F-43m phase of BAs with Si-for-B substitution at 6.25% of the B positions (doping level 2.3×10²¹ cm⁻³), neutral dopants on a regular lattice, r2SCAN cell of the dopant-free crystal, SOC off
functional: TASK on r²SCAN geometries
remark: not checked against measurements
calculated band gap of the pristine host: 1.574 eV

decomposition of surface-bound SiCl3F to surface-bound SiCl2F and Cl on Si-terminated ZrSi2(021) (c < a < b)
functional: RPBE//rev-vdW-DF2
remark: DFT didn't follow the whole path
TS energy vs. gas-phase reactant: 0.84 eV

Pd [#225], one phosphorus atom captured by a single vacancy, P coordination: 8 Pd, incl. E_f(vacancy), P source: P2 gas
functional: PBEsol on rescaled r²SCAN geometries
remark: not checked against measurements; run without spin, though r2SCAN would give the crystal moments
solution energy without ZPE correction: -2.30 eV
ZPE-corrected solution energy (ZPE from r2SCAN): -2.29 eV

diamond(111), with one H on each top C atom, after replacing 18.3 H per nm² by F, removal of one surface atom as CF4(g), 0.88 nm² surface cell
functional: r²SCAN+rVV10
remark: not checked against measurements; an upper bound; its electronic state is in doubt
energy required for removal at the least strongly held site found, any ligands being taken from the surface: 6.75 eV

H2O* → OH* + H* on Ir(111) precovered with 1.9 hfac nm⁻², 1.61 nm² cell, hfac: hexafluoroacetylacetonate
functional: r²SCAN+rVV10//rev-vdW-DF2
remark: not checked against measurements; the layer rearranges into a higher form than its reference, and a lower one may exist
reaction energy relative to isolated adsorbed species, without coadsorbate interactions: 0.57 eV

a-InGaO (In:Ga = 3:1), O atom (bonded to 2 In and 1 Ga; 3.91 Å from the defect) at interstitial H (charge -1; as H on metal; nearest metals In at 1.8 Å, In at 2.1 Å, In at 2.8 Å, In at 2.9 Å and In at 3.5 Å)
functional: r2SCAN
remark: such values missed their lab check; a learned potential made the glass; usually not the lowest form at this charge
C_Q(¹⁷O): 5.49 MHz
EFG asymmetry parameter η: 0.11

B3-type Zn0.67Mg0.33O:Al with cation-site occupancies of 4.17% Al and 2.08% compensating vacancies, no applied stress, one SQS realization with cell contents Zn29Mg16Al2O48
functional: r²SCAN+rVV10
remark: the same calculation in HSE06 missed its lab check
calculated bandgap (counting any defect levels): 1.65 eV

Be/Sn co-substituted wurtzite AlN with cation-site fractions of 25% Be and 25% Sn, stress-free, single Al24Be12Sn12N48 special quasirandom structure, collective polarization reversal through the hexagonal-BN-like intermediate
functional: r²SCAN+rVV10
remark: not checked against measurements
barrier height for polarization switching: 300.4 meV per formula unit
energy of the switched state referenced to the as-built state, dopants staying on the same sites: 8.1 meV per formula unit
Ps = ΔP/2 along the c axis: 131.9 μC cm⁻²

transition state of the gas-phase ligand exchange Rh(hfac)(CO)2 + SiH2Cl2 → RhCl(CO)2 + SiH2ClOC(CF3)(CHC(CF3)(O)), singlet path; hfac: hexafluoroacetylacetonate
functional: ωB97X-D3(BJ)
r_Rh–O (breaking bond): 2.13 Å
MBO(Rh–O) for the breaking bond: 0.25
r_Si–Cl (breaking bond): 2.36 Å
MBO(Si–Cl) for the breaking bond: 0.65
distance between the Rh and Cl atoms of the bond being made: 2.38 Å
Mayer bond order of the forming Rh-Cl bond: 0.54

ZnSnO3 (amorphous), one H2 molecule, single-cell bottleneck, center-to-nearest-atom distance 1.52 Å in the pristine glass, closest approach 1.85 Å between H and O
functional: PBE0-D3(BJ) on r²SCAN+rVV10 geometries
remark: not checked against measurements; a learned potential made the glass; bonds of the glass change; for the intact gas, which may also react with the glass; one of the path's saddles is unconfirmed, so the barrier may be too low; a lower path may be missing
activation energy for permeation, from the gas phase to the top of the easiest path through the glass: 1.58 eV
diffusion activation energy ED (maximum along the most favourable pathway through the glass, measured from the most stable site): 1.46 eV

Ga-doped polar orthorhombic Hf0.5Zr0.5O2 (Pca2₁) with Ga on 12.5% of cation sites and charge-compensating vacancies on 3.12% of O sites, epitaxially strained to the (001) plane of the polar phase at -2% biaxial strain, in its own lowest-energy orientation, single Hf14Zr14Ga4O62 SQS
functional: LDA
remark: not checked against measurements
ΔE vs. polar Pca21 film: -22.3 meV per formula unit

the gas-phase ion-pair formation e⁻ + Hf(NiPr2)(OMe)3 → Hf(NiPr2)(OMe)2⁺ (rearranged) + OCH3⁻ + e⁻
functional: PBE0-D3(BJ)//ωB97X-D3(BJ)
remark: not checked against measurements
thermochemical threshold at 0 K: 8.81 eV

the gas-phase protolysis TaH3Cp2 + HCl → TaH3CpCl + CpH
functional: transition-state theory with Eckart tunneling on PBE0-D3(BJ)//ωB97X-D3(BJ)
remark: the same calculation in ωB97M-V missed its lab check on rates
log₁₀ of the second-order rate constant (cm³ molecule⁻¹ s⁻¹) in the infinite-pressure limit at 100 °C: -35.1
log₁₀ of the second-order rate constant (cm³ molecule⁻¹ s⁻¹) in the infinite-pressure limit at 200 °C: -30.4
log₁₀ of the second-order rate constant (cm³ molecule⁻¹ s⁻¹) in the infinite-pressure limit at 300 °C: -27.3
log₁₀ of the second-order rate constant (cm³ molecule⁻¹ s⁻¹) in the infinite-pressure limit at 400 °C: -25.1

H-covered Mo(100) at a coverage of 5.1 H atoms/nm², starting from the clean surface, 0.79 nm² surface cell
functional: rev-vdW-DF2//r²SCAN+rVV10
remark: a rebuilt layer, which a real surface needn't reach; r2SCAN+rVV10 missed its lab check on level shifts; r2SCAN+rVV10's magnetism here may be an artefact
electronic work function: 4.72 eV
work function change relative to the unmodified surface: 0.36 eV

SiO2-on-Si3N4 structure, N atom (bonded to 3 Si at 1.75 to 1.90 Å; 3.2 Å from the defect's centre; 3.1 Å into the amorphous Si3N4 from the interface) at an O vacancy (charge 0; 0.3 Å into the amorphous Si3N4 from the interface) in a stack
functional: r²SCAN ΔSCF on HSE06 geometries
remark: atoms' shifts narrowly missed their lab check; one small model of the interface
N 1s core-level shift relative to the same atom in the defect-free structure: -0.01 eV

gaseous SiCl3Br, name: bromotrichlorosilane
functional: G0W0@ωB97X-D3(BJ)//ωB97X-D3(BJ)
binding energy of occupied level 1, counted from the highest, with levels of like energy grouped: 11.5 eV
binding energy of occupied level 2, counted from the highest, with levels of like energy grouped: 12.2 eV
binding energy of occupied level 3, counted from the highest, with levels of like energy grouped: 12.7 eV
binding energy of occupied level 4, counted from the highest, with levels of like energy grouped: 13.3 eV
binding energy of occupied level 5, counted from the highest, with levels of like energy grouped: 14.8 eV
binding energy of occupied level 6, counted from the highest, with levels of like energy grouped: 15.2 eV

HfO4Zr [#7], v_{O}-Sc_{Hf} associate, O site, 2 Hf + 2 Zr neighbours at a mean 2.19 Å, net moment 0 μB at charge -1 and 1 μB at charge -2
functional: HISS
remark: the pair isn't bound at some charges; the host also self-traps holes; such values missed their lab check
vertical optical emission energy, defect to valence band, charge -2 before capture: 5.18 eV

bare β-Ga2O3(010), surface Ga atom (bonded to 3 O, and to Cl of the adsorbate; 0.2 Å below the adsorbate-free surface's top heavy atom) beside intact adsorbed SiMe3Cl, coverage 0.73 per nm²
functional: HSE06 ΔSCF on r²SCAN+rVV10 geometries
remark: its lab check passed, but had no case like this; the surface is metastable, as it has a lower form; at best metastable, as a reacted form is lower
Ga 2p3/2 CLS relative to the substrate component: 0.23 eV

β-Si3N4(0001) (6.0 NH2/nm², 6.0 NH/nm²), surface N atom (bonded to Si, and to Ta of the adsorbate; accepting an H bond from N; level with the adsorbate-free surface's top heavy atom) beside the adsorbed product of the step N-H* + TaCl5 → N-TaCl4* + HCl, at a coverage of 0.67/nm²
functional: r²SCAN+rVV10
remark: the product may have lower forms
d_N-Si: 1.72 Å
d(N–Ta_ads): 1.79 Å
H-bond distance as acceptor, measured to the H on the donor N: 1.85 Å

B2Zr [#191], Pt interstitial migration
functional: r2SCAN
remark: not checked against measurements
relative energy of the true interstitial configuration, referenced to the most stable configuration with the atom on a host site: 4.13 eV

O-covered Ta(110) at a coverage of 6.5 O atoms/nm², starting from the clean surface, reaction O(g) → O(surface), 0.92 nm² surface cell
functional: r²SCAN+rVV10
remark: this method missed its lab check
average reaction energy from zero to this coverage: -8.15 eV

bare Rh(111) surface, surface Rh atom (bonded to H and 9 Rh; level with the adsorbate-free surface's top heavy atom) beside the adsorbed product of the step Pt(MeCp)Me3 → Pt(MeCp)Me2* + Me*, at a coverage of 1.01/nm²
functional: r²SCAN+rVV10
remark: the product may have lower forms
d_Rh-H: 1.92 Å
Rh-Rh bond length (min): 2.66 Å
longest Rh-Rh bond distance: 2.72 Å

theta-Al2O3 [#12], Mg_{Al}-Mg_{Al} associate, ground-state structure at each charge state q
functional: HSEsol
remark: the pair may not be bound; not checked against measurements
relaxation volume in charge state -1 with the Fermi level at the valence band maximum: 11.2 Å^3
relaxation volume for q = -1, EF at the CBM: 4.0 Å^3

Si(001)/SiO2 interface, model 2, Si dangling bond (backed by three Si, a centre of the Pb family) with added H near the interface, at a depth of 1.1 Å in the Si from interface 1
functional: HISS
remark: one site in one model; a lower structure may be missing; the same calculation in HSE06 missed its lab check
E_bind of H (isolated-atom reference, positive = stable against loss of the atom), same charge 0 with and without the atom: 3.41 eV
H binding energy with respect to the isolated atom, Fermi energy at the valence-band edge of Si (positive if binding is favourable): 3.41 eV
Eb vs. free H atom (EF at Si midgap, positive if bound): 3.41 eV
Eb vs. free H atom (EF = EC of Si, positive if bound): 3.31 eV